Formula & Functional & Remark & Energy change on adsorbing a free atom at the step's foot (negative if bound) [eV] \\
\hline
single Mo adatom at a close-packed step of Cu(100) & RPBE & the same calculation in r2SCAN+rVV10 missed its lab check on metal adatoms; the adatom is metastable, as it's lower once it enters or rearranges the surface & -2.718 \\